r2SCAN+D3(BJ) gives HfSSe [P-1, No. 2] a lattice parameter a of 6.378 angstrom, a length of lattice vector b of 7.093 angstrom and a unit cell dimension c of 7.093 angstrom.
r2SCAN gives Ag substituting for Zn (site 2 of 3) in Ca5Zn3 [Fmmm] (1 in 12) a lattice parameter a of 11.05 angstrom, a length of lattice vector b of 11.05 angstrom, a unit cell dimension c of 15.44 angstrom, a mean distance between the dopant and the closest atom of 2.626 angstrom and a ΔV_atom/V_atom of 0.038 %.
HSE06 predicts that nitrogen replacing oxygen (NO) (next to 1 Zn) in O3Sr2Zn [Immm, No. 71] (site fraction 1/15) has a lattice parameter a of 3.497 angstrom, a length of lattice vector b of 4.000 angstrom, a unit cell dimension c of 12.96 angstrom, a mean distance between the dopant and the closest atom of 1.931 angstrom and a ΔV_atom/V_atom of 1.134 %.
r2SCAN gives germanium replacing arsenic (GeAs) (site 1 of 2) in As3BiGa4 [Amm2, No. 38] (with 4.17% germanium) a lattice parameter a of 4.080 angstrom, a length of lattice vector b of 8.290 angstrom, a unit cell dimension c of 11.79 angstrom, a mean distance between the dopant and its 4 nearest neighbours of 2.442 angstrom and a ΔV_atom/V_atom of -0.034 %.
r2SCAN gives Si substituting for Co in B2 CoFe [Pm-3m] (1 in 16) a lattice parameter a of 2.839 angstrom, a mean distance between the dopant and its 8 nearest neighbours of 2.489 angstrom and a ΔV_atom/V_atom of 0.075 %.
r2SCAN gives Al6IrSi2 [P31m, No. 157] a lattice parameter a of 6.657 angstrom and a unit cell dimension c of 3.746 angstrom.
r2SCAN gives Al2Ga2N3P [R3m, No. 160] a lattice parameter a of 3.281 angstrom, a unit cell dimension c of 33.04 angstrom, a volumetric mass density of 4.307 g/cm³, an avg. NN distance r_NN of 1.978 angstrom and a closest atom–atom distance of 1.892 angstrom.
r2SCAN predicts that sulfur replacing phosphorus (SP) (site 6 of 6) in AsIn7P6 [R3m, No. 160] (with 16.7% sulfur) has a lattice parameter a of 4.236 angstrom, a unit cell dimension c of 72.18 angstrom, a mean distance between the dopant and its 4 nearest neighbours of 2.620 angstrom and a ΔV_atom/V_atom of 2.199 %.
r2SCAN gives silver replacing copper (AgCu) in CuGe2Zr [P4/nmm, No. 129] (site fraction 1/8) a lattice parameter a of 3.795 angstrom, a unit cell dimension c of 9.277 angstrom, a mean distance between the dopant and its 8 nearest neighbours of 2.639 angstrom and a ΔV_atom/V_atom of 1.220 %.
r2SCAN gives Si substituting for Ge in HgGeSb2 [I-42d] (1 in 10) a lattice parameter a of 6.378 angstrom, a unit cell dimension c of 12.35 angstrom, a mean distance between the dopant and its 4 nearest neighbours of 2.611 angstrom and a ΔV_atom/V_atom of -0.374 %.
r2SCAN predicts that rhenium replacing manganese (ReMn) in Al12Mn [Im-3, No. 204] (site fraction 1/4) has a lattice parameter a of 7.433 angstrom, a mean distance between the dopant and its 12 nearest neighbours of 2.692 angstrom and a ΔV_atom/V_atom of 0.724 %.
r2SCAN+D3(BJ) predicts that Pt5Se8Te2 [P3m1] has a lattice parameter a of 3.799 angstrom and a unit cell dimension c of 25.95 angstrom.
r2SCAN gives nickel replacing gold (NiAu) in AuRb3Sn4 [Pmmn, No. 59] (site fraction 1/4) a lattice parameter a of 7.284 angstrom, a length of lattice vector b of 13.31 angstrom, a unit cell dimension c of 6.497 angstrom, a mean distance between the dopant and its 4 nearest neighbours of 2.621 angstrom and a ΔV_atom/V_atom of -0.889 %.
r2SCAN gives antimony replacing arsenic (SbAs) (site 1 of 2) in Al2As3Ga2P [Pmm2, No. 25] (site fraction 1/12) a lattice parameter a of 3.996 angstrom, a length of lattice vector b of 7.994 angstrom, a unit cell dimension c of 5.647 angstrom, a mean distance between the dopant and its 4 nearest neighbours of 2.594 angstrom and a ΔV_atom/V_atom of 1.604 %.
r2SCAN gives silicon replacing aluminum (SiAl) in Cu2Sb-type AlGeMn [P4/nmm, No. 129] (site fraction 1/8) a lattice parameter a of 3.876 angstrom, a unit cell dimension c of 5.932 angstrom, a mean distance between the dopant and its 9 nearest neighbours of 2.631 angstrom and a ΔV_atom/V_atom of 0.188 %.
r2SCAN gives Al2Ni3PdZr2 [P3m1, No. 156] a lattice parameter a of 4.122 angstrom and a unit cell dimension c of 8.233 angstrom.